First-principles data

Q: What does AMSET (on HSE06's bands) give for orthorhombic Cu2Se (Pca21) (wavelength: 980, thickness: 1500, diameter: 20, bias: 2, gap: HSE06, bands: hse06, electron mobility: 400) (remark: with an input set by hand)?
A: The μh (photodiode) is 145.0 cm²/Vs.

Task: estimate the a device simulation on DFT inputs result for cubic Tm2O3 (wavelength: 213, thickness: 1200, diameter: 40, bias: 3, gap: HSE06, bands: semilocal, hole mobility: 3.5) (remark: with an input set by hand).
Answer: μh (photodiode) 3.5 cm²/Vs

Q: What does AMSET (on r²SCAN's bands) give for cubic Ba15SrBi8Al8O48 (F-43m) (wavelength: 580, thickness: 500, diameter: 5, bias: 0, gap: HSE06, bands: semilocal, electron mobility: 260) (remark: with an input set by hand)?
A: The μh (photodiode) is 10.1 cm²/Vs.

Q: What does AMSET (on r²SCAN's bands) give for orthorhombic ZnSn2O5 (Cmcm) (wavelength: 355, thickness: 2000, diameter: 80, bias: 5, gap: HSE06, bands: semilocal, electron mobility: 20, permittivity: 40, shift: -0.38) (remark: with an input set by hand)?
A: The μh (photodiode) is 7.1 cm²/Vs.

Task: estimate the a device simulation on DFT inputs result for tetragonal Zn6Ge5SiAs12 (I-4) (wavelength: 630, thickness: 500, diameter: 5, bias: 0, gap: HSE06, bands: semilocal, hole mobility: 600) (remark: with an input set by hand).
Answer: μh (photodiode) 600.0 cm²/Vs

Q: What does a device simulation on DFT inputs give for triclinic ordered GeSe0.875S0.125 (P-1) (wavelength: 670, thickness: 2500, diameter: 30, bias: 5, gap: HSE06, bands: semilocal, hole mobility: 60, shift: -0.2) (remark: with an input set by hand)?
A: The μh (photodiode) is 60.0 cm²/Vs.